Within r2SCAN meta-GGA, substitutional S on a Cu site at the metastable Al-terminated θ-CuAl₂(001)/N-terminated WC-type TaN(0001) coincidence interface (1 solute per 1.08 nm², 3:15 surface unit cell match, twist angle 15°, TaN strain 0.1% and -3.7%) (remark: not checked against measurements; an idealized interface, with no sites tried inside the TaN; the clean interface may be only metastable; a lower structure may exist; the solute relaxes over 1 Å off that site) is found to have a segregation energy from its most stable form, off the lattice sites beside an empty Cu site, in bulk CuAl2 (negative if bound) (most stable site) of -1.73 eV.
The reaction Si-H + HBr → Si-Br + H2 of one molecule with one Si-H bond in amorphous hydrogenated silicon with 10 at.% hydrogen content (simulated as H₁₂Si₁₀₈) (bond length 1.5 Å (site chosen for a low product energy), attacked Si bonded to 1 H and 3 Si, leaving H bonded to 1 Si) was studied in transition-state theory on r2SCAN+rVV10 (remark: not checked against measurements; a learned potential made the glass; may be several orders of magnitude too high; no tunnelling or back reaction), where its base-10 logarithm of the unimolecular rate constant in s⁻¹ for reaction of the pre-reactive complex at 25 °C equals 2.0.
GaSb (space group F-43m) ([111] tensile deformation with full transverse and shear relaxation) was studied in HSE06 on r2SCAN geometries (remark: the same calculation in r2SCAN missed its lab check; in r2SCAN an instability sets in before the peak), where its tensile σ_ideal (estimated at r2SCAN ε_peak) equals 9.99 GPa.
Cᵢ in rhombohedral YOF was studied in HSE06 hybrid DFT (remark: this charge state isn't settled), where its shortest C–O bond length, q = -1 equals 1.36 angstrom, its shortest C–O bond length, q = -2 equals 1.46 angstrom and its shortest C–Y bond length, q = -4 equals 2.17 angstrom.